First-principles data

* rhombohedral KF2H (R-3m, #166): r²SCAN+rVV10 energy of formation -2.44 eV/atom; vs expt.: KF2H (tetragonal, I4/mcm): formation enthalpy -920.1 kJ/mol (298 K)
* tetragonal Co3Ni4 (I4/mmm, #139): r2SCAN (remark: doubtful: it includes the strain energy of another functional's geometry) energy of formation -0.01 eV/atom